First-principles data

SnPb4STe4 (R3m, rhombohedral) was studied in HSE03, where its computed E_g equals 0.59 eV.

Al4Ga2PdY (P4/mmm, tetragonal) was studied in DFT-LDA, where its computed E_g equals 0.00 eV.

GaIrFeTi (F-43m, cubic) was studied in HSE06 hybrid DFT, where its computed E_g equals 1.33 eV.

AgTiMg4 (P4/mmm, tetragonal) was studied in HSE06 hybrid DFT, where its computed E_g equals 0.00 eV.

CdCa3F8 (Pm-3m, cubic) was studied in vdW-DF-cx, where its computed E_g equals 5.12 eV.

Within r2SCAN meta-GGA, ZnCdO2 (C222, orthorhombic) is found to have a computed E_g of 0.36 eV.

Ni3Ir (Pm-3m, cubic) was studied in HSE06 hybrid DFT, where its computed E_g equals 0.00 eV.

HfBi2SrO6 (R3, rhombohedral) (P = 3 GPa) was studied in HSE06 hybrid DFT, where its computed E_g equals 4.22 eV.

K2TeS2 (Cmc21) (on the lattice of Rb2TeS2) was studied in HISS, where its computed E_g equals 2.31 eV.

Within HSE12, PdMoV2 (P4/nmm, tetragonal) (in the V2MoAu lattice) is found to have a computed E_g of 0.00 eV.

Within HISS, Sc2GeSe (R-3m, rhombohedral) (+2.25% [0001]/[1-100] shear strain) is found to have a computed E_g of 0.00 eV.

Within HISS, Zr6CB5 (P4/mmm, tetragonal) (in the Zr6CN5 lattice) is found to have a computed E_g of 0.00 eV.

Within GLLB-SC, Al2BeTe3Se (P1, triclinic) (-3% [100] uniaxial strain) is found to have a computed E_g of 2.90 eV.

Sn2Pb2HgTe5 (Imm2, orthorhombic) was studied in HISS, where its computed E_g equals 0.00 eV.

Mg2STe (P3m1, trigonal) was studied in HSE06 hybrid DFT, where its computed E_g equals 2.38 eV.

Within r2SCAN+D3(BJ), CaCdAsH (P63mc) (+1.5% uniaxial strain along [11-20], other dimensions held) is found to have a computed E_g of 1.50 eV.